| Crystal | Space group | System | Method | Remark | Lu 4d XPS chemical shift vs. Lu on the Hf site (q = -1) [eV] | Lu 4d BE shift due to initial-state effects, relative to the Lu-on-Hf defect at q = -1 [eV] | Final-state contribution to the Lu 4d core-level shift relative to Lu on the Hf site in charge state -1 [eV] |
|---|---|---|---|---|---|---|---|
| monoclinic HfO₂ | P2₁/c, no. 14 | complex formed by a lutetium substitutional on hafnium and a tantalum substitutional on hafnium (LuHf–TaHf), charge 0, atom: Lu with 7 O at 2.14 to 2.31 Å, part of the defect | r2SCAN ΔSCF | such values missed their lab check, which had only other elements | 0.29 | 0.30 | -0.01 |